## aragonite CaCO3 (Pnma), (001) surface, 15.9 Å thick
DFT-HSE06 results
calculated band gap: 5.53 eV

## Fe2MoV (P4/mmm), (110) surface, 5.8 Å thick
DFT-PBEsol results
remark: doubtful
mean distance to the nearest neighbour: 2.408 Å
distance between the film's outermost nuclei: 4.178 Å
shortest distance between two atoms: 2.324 Å

## Sr3SeTe2 (C2/m), Se-site P, 1 in every 5 substituted
DFT-r2SCAN results
substitution energy: 3.22 eV

## Sn4Ga2In5 (C2/m), neutral vacancy on the Sn sublattice (8-fold site), supercell size: 33 atoms, reference: pure elements
DFT (LDA) results
remark: doubtful: it includes the strain energy of another functional's geometry
formation energy: 0.56 eV

## 1T-PtSe2, Pt-site vanadium, 1 in every 9 substituted
rVV10 results
substitution energy: -0.21 eV

## Fe2ScBa3O9 (P-3m1)
PBEsol+DMFT results
largest lasting moment of a d shell in the paramagnet: 3.414 μB
largest instantaneous moment of a d shell: 3.621 μB

## NiTi4Ge3 (I4/mcm)
DFT-PBEsol results
formation energy: -0.68 eV per atom

## Al2Ni3 (Fdd2), Ni-site Pt (site 1 of 2), 1 in every 18 substituted
r2SCAN+rVV10 results
substitution energy: -0.61 eV